DFT results

compound & system & functional & remark & result \\
\hline
Ca/Nb co-substituted Pca2₁ ZrO$_{2}$ (Ca on 6.25% of cation sites, Nb on 12.5% of cation sites) & stress-free, one quasi-random Zr26Nb4Ca2O64 cell, uniform polarization reversal with the polar and spacer layers swapping roles & HSE06 on r2SCAN+rVV10 geometries & not checked against measurements & switching barrier 36.6 meV per formula unit \\
polar Pca2₁ Hf$_{0.75}$Zr$_{0.25}$O$_{2}$ containing Sc on 12.5% of cation sites together with compensating O-site vacancies on 3.12% of O sites & stress-free, one quasi-random Hf21Zr7Sc4O62 cell, uniform polarization reversal with the polar and spacer layers swapping roles & GGA-PBEsol & not checked against measurements & switching barrier 39.4 meV per formula unit; energy of the reversed state relative to the start, with the dopants left in place 28.3 meV per formula unit; spontaneous polarization (half the charge switched along c) 41.5 μC/cm² \\
Ca/Mo co-substituted Pca2₁ ZrO$_{2}$ (Ca on 6.25% of cation sites, Mo on 6.25% of cation sites) & stress-free, one quasi-random Zr28Ca2Mo2O64 cell, lowest unconstrained path found for polarization reversal in 32 formula units & LDA & not checked against measurements; the path passes a structure below both polar states; its saddle is one of uniform reversal & switching barrier 12.7 meV per formula unit \\
indium-doped wurtzite GaN (8.33% of cation sites) & (0001) film at -1% biaxial strain, one quasi-random Ga44In4N48 cell, lowest unconstrained path found for polarization reversal in 48 formula units & LDA & not checked against measurements & switching barrier 125.6 meV per formula unit \\
polar Pca2₁ HfO$_{2}$ containing Y on 6.25% of cation sites together with compensating O-site vacancies on 1.56% of O sites & (001) film at 0% biaxial strain, one quasi-random Hf30Y2O63 cell, uniform polarization reversal with oxygen crossing the cation planes, through Pbcm & r²SCAN & not checked against measurements & switching barrier 178.1 meV per formula unit; energy of the reversed state relative to the start, with the dopants left in place 3.2 meV per formula unit; spontaneous polarization (half the charge switched along c) 68.6 μC/cm² \\
polar orthorhombic (Pca21) HfO2 with Sn on 6.25% of the cation sites & (111) film at +2% biaxial strain, one quasi-random Hf30Sn2O64 cell, lowest unconstrained path found for polarization reversal in 32 formula units & r²SCAN & not checked against measurements & switching barrier 45.3 meV per formula unit \\
layer-ordered wurtzite AlN with all dopants in every second basal plane (Mg on 12.5% and Zr on 12.5% of all cation sites) & stress-free, Al36Mg6Zr6N48 cell, lowest unconstrained path found for polarization reversal in 48 formula units & r²SCAN & not checked against measurements & switching barrier 73.9 meV per formula unit \\
polar Pca2₁ ZrO$_{2}$ containing Nd on 6.25% of cation sites together with compensating O-site vacancies on 1.56% of O sites & (111) film at +2% biaxial strain, one quasi-random Zr30Nd2O63 cell, uniform polarization reversal with oxygen crossing the cation planes, through Pbcm & r2SCAN+rVV10 & not checked against measurements & switching barrier 138.6 meV per formula unit; energy of the reversed state relative to the start, with the dopants left in place -0.7 meV per formula unit; spontaneous polarization (half the charge switched along c) 70.1 μC/cm²; spontaneous polarization (normal to the film) 39.8 μC/cm² \\
wurtzite-type GaN with calcium substituted on 16.7% and silicon on 16.7% of the cation sites & (0001) film at 0% biaxial strain, one quasi-random Ga32Ca8Si8N48 cell, uniform polarization reversal through the layered hexagonal structure & LDA & not checked against measurements & switching barrier 491.7 meV per formula unit; energy of the reversed state relative to the start, with the dopants left in place -2.5 meV per formula unit; spontaneous polarization (half the charge switched along c) 129.6 μC/cm² \\
Ca/W co-substituted Pca2₁ Hf$_{0.5}$Zr$_{0.5}$O$_{2}$ (Ca on 3.12% of cation sites, W on 3.12% of cation sites) & stress-free, one quasi-random Hf15Zr15CaWO64 cell, uniform polarization reversal with the polar and spacer layers swapping roles & r2SCAN+rVV10 & not checked against measurements & switching barrier 50.9 meV per formula unit; energy of the reversed state relative to the start, with the dopants left in place 0.3 meV per formula unit; spontaneous polarization (half the charge switched along c) 53.0 μC/cm² \\
anion-doped polar o-HfO$_{2}$ with 1.56% of the anion sites occupied by C and 1.56% of the O sites vacant as charge compensation & stress-free, Hf32CO62 cell, uniform polarization reversal through the tetragonal structure & LDA & not checked against measurements & switching barrier 43.5 meV per formula unit; energy of the reversed state relative to the start, with the dopants left in place 0.0 meV per formula unit; spontaneous polarization (half the charge switched along c) 50.5 μC/cm² \\
wurtzite-type AlN with zinc substituted on 12.5% and germanium on 12.5% of the cation sites & stress-free, one quasi-random Al36Zn6Ge6N48 cell, lowest unconstrained path found for polarization reversal in 48 formula units & LDA & not checked against measurements & switching barrier 90.5 meV per formula unit \\
wurtzite-type AlN with magnesium substituted on 16.7% and silicon on 16.7% of the cation sites & (0001) film at +1% biaxial strain, one quasi-random Al32Mg8Si8N48 cell, uniform polarization reversal through the layered hexagonal structure & r2SCAN+rVV10 & not checked against measurements & switching barrier 364.6 meV per formula unit; energy of the reversed state relative to the start, with the dopants left in place 1.1 meV per formula unit; spontaneous polarization (half the charge switched along c) 129.7 μC/cm² \\
yttrium- and titanium-doped Pca2_1 HfO$_{2}$ with the two dopants on 12.5% and 6.25% of the cation sites respectively and 3.12% of the O sites vacant for charge compensation & stress-free, one quasi-random Hf26Y4Ti2O62 cell, lowest unconstrained path found for polarization reversal in 32 formula units & HSE06 on r2SCAN+rVV10 geometries & not checked against measurements; the polar phase is strongly distorted & switching barrier 48.3 meV per formula unit \\
polar Pca2₁ HfO$_{2}$ containing Al on 12.5% of cation sites together with compensating O-site vacancies on 3.12% of O sites & (001) film at -2% biaxial strain, one quasi-random Hf28Al4O62 cell, lowest unconstrained path found for polarization reversal in 32 formula units & HSE06 on r2SCAN+rVV10 geometries & not checked against measurements; a more distorted form of the stress-free polar phase is lower & switching barrier 1.8 meV per formula unit \\
polar orthorhombic (Pca21) HfO$_{2}$ with Al on 3.12% of the cation sites and H on 1.56% of the anion sites & stress-free, one quasi-random Hf31AlO63H cell, lowest unconstrained path found for polarization reversal in 32 formula units & r²SCAN & not checked against measurements & switching barrier 65.4 meV per formula unit \\